Simulation summary

* cubic AgFe₃ (#221): DFT (PBE) magnetization M 1.94 Bohr magnetons per atom
* tetragonal Cu₂RhPt (#119): DFT-LDA magnetization M 0.00 Bohr magnetons per atom
* cubic NiLuSb (#216), in the TiNiSb lattice: DFT (PBEsol) magnetization M 0.00 Bohr magnetons per atom
* tetragonal AlCo₂Ta (#123), in the TaRu₂Al lattice: AM05 magnetization M 0.45 Bohr magnetons per atom; vs experiment: unstrained AlCo2Ta (L2_1, Fm-3m): saturation moment per atom = 0.375 μB
* cubic TiBr₂ (titanium(II) bromide) (#225): MS2 magnetization M 0.67 Bohr magnetons per atom
* tetragonal IrAg (#123): DFT (r2SCAN) magnetization M 0.48 Bohr magnetons per atom
* tetragonal HfV₃CN₃ (#99), in the Ti₃HfCN₃ lattice: DFT (r2SCAN) (remark: doubtful) magnetization M 0.29 Bohr magnetons per atom
* tetragonal AlAgRuPt (#119), in the TiRuAgAl lattice: DFT-LDA (remark: doubtful) magnetization M 0.00 Bohr magnetons per atom
* ZrV (Pm-3m): DFT (PBEsol) magnetization M 0.97 Bohr magnetons per atom
* CoTe2 (Pnnm): DFT (PBEsol) magnetization M 0.10 Bohr magnetons per atom
* cubic CuAgCoMo (#216): DFT (r2SCAN) magnetization M 0.34 Bohr magnetons per atom
* MoCu2Al (F-43m): DFT (r2SCAN) magnetization M 0.51 Bohr magnetons per atom